Calculated properties

We ran WC on CrPd4Au3 intermetallic (space group I4/mmm, no. 139) (moments aligned ferromagnetically) and found that its total magnetic moment per atom is 0.42 μB/atom.
We ran PBEsol+SOC on Ce2Se2BrCl (space group P-4m2) (-2% uniaxial strain along [001]) and found that its total magnetic moment per atom is 0.30 μB/atom.
We ran SOGGA on Ni5Cu7 (space group P3m1) (at 1.5 GPa) and found that its total magnetic moment per atom is 0.15 μB/atom.
We ran DFT-r2SCAN on MnCu7 intermetallic (space group I4/mmm, no. 139) and found that its total magnetic moment per atom is 0.00 μB/atom.
When TaNbMn2Ni4 intermetallic (space group P4/mmm, no. 123) is calculated with optB86b-vdW, the total magnetic moment per atom is 0.59 μB/atom.
When the manganese nickel zinc carbide Mn2NiZnC (space group P4/mmm, no. 123) (collinear up-up-down state) is calculated with DFT-r2SCAN, the total magnetic moment per atom is 0.46 μB/atom.
When the lead zinc osmium oxide Pb2ZnOsO6 (space group I4/m, no. 87) is calculated with WC, the total magnetic moment per atom is 0.14 μB/atom.
When CrAlF6 (space group Fm-3m) (on the lattice of MoAlF6) is calculated with SCAN, the total magnetic moment per atom is 0.38 μB/atom.